When PtAgCu₂Al₆ (space group P3m1, no. 156) is calculated with DFT (PBEsol) (remark: without LO-TO splitting), the highest-frequency Γ mode without LO–TO splitting is 363 cm⁻¹.
We ran DFT (PBEsol) on Zr3TiC2Sn2 (space group P3m1) (remark: without LO-TO splitting) and found that its highest-frequency Γ mode without LO–TO splitting is 583 cm⁻¹.